Calculated properties

* BaYbSi4N7 (P63mc): r2SCAN occupation n_3p per Si atom 1.1, normalized first moment of the occupied Si 3p projected density of states about the VBM -4.94 eV, occupation n_2p per N atom 4.5, normalized first moment of the occupied N 2p projected density of states about the VBM -3.29 eV
* TaPd8 (I4/mmm): r2SCAN elastic stiffness C11 313 GPa, elastic stiffness C12 113 GPa, elastic stiffness C13 172 GPa, elastic stiffness C33 250 GPa, elastic stiffness C44 98.9 GPa, elastic stiffness C66 36.1 GPa
* Bi2CdK4 (C2221, no. 20): r2SCAN+rVV10 ΔE_f -0.47 eV/atom
* Ce2Pt8P (Amm2): r2SCAN theoretical energy band gap 0.00 eV
* RuCoZrSc (F-43m, no. 216): r2SCAN wavelength of the dip in reflectivity 450 nm, reflectance at the dip 49 %
* WBa3O6 (P1, no. 1): HSE06 theoretical energy band gap 4.36 eV
* C10H16Br2N2Ni (P-1, no. 2): r2SCAN+rVV10 mean Bader charge on nitrogen atoms -1.22 e, mean Bader charge on hydrogen atoms 0.07 e, mean Bader charge on nickel atoms 1.04 e, mean Bader charge on carbon atoms 0.16 e, mean Bader charge on bromine atoms -0.62 e
* In2NbZr (P4/mmm, no. 123): r2SCAN unscreened plasma energy of the conduction electrons 4.63 eV, smallest principal value of unscreened ħω_p 4.31 eV, position of the lowest plasmon resonance 14.48 eV, fraction of incident sunlight absorbed by an opaque specimen 45 %, luminous transmittance of a 10 nm thick film 31 %, spectral width of the indefinite-permittivity range 0.00 eV
* C22H24Eu2O16 (P-1): r2SCAN+rVV10 effective mass of holes at 6° to the a-axis 8.0 m_0, m_h* (10° from c*) 23 m_0
* Bi2RaF8 (C2/m, no. 12): r2SCAN occupation n_6s per Bi atom 1.9, normalized first moment of the occupied Bi 6s projected density of states about the VBM -7.25 eV, occupation n_6p per Bi atom 0.9, normalized first moment of the occupied Bi 6p projected density of states about the VBM -4.21 eV, occupation n_2p per F atom 5.7, normalized first moment of the occupied F 2p projected density of states about the VBM -2.79 eV
* PaLiKSe3 (P21/m, no. 11): r2SCAN+rVV10 net magnetization 0.00 μB per atom
* MoCa2SrO6 (P21/c, no. 14): HSE06 theoretical minimum direct band gap 4.00 eV, theoretical band-gap energy (incl. SOC) 3.68 eV